Calculated properties

compound	theory	remark	theoretical insulator bandgap Eg [eV]
a-Zr0.6Si0.4O2 on GaN	dielectric-dependent PBE0	a learned potential made the glass	6.727
a-AlTaO4 on 1L-WS2	dielectric-dependent PBE0	a learned potential made the glass; this method failed its lab check	6.361
a-Ta0.9Al0.1O2.4 on GaN	dielectric-dependent PBE0	a learned potential made the glass	5.748
a-Ba0.9Ti0.1O1.1 on GaN	dielectric-dependent PBE0	a learned potential made the glass	4.165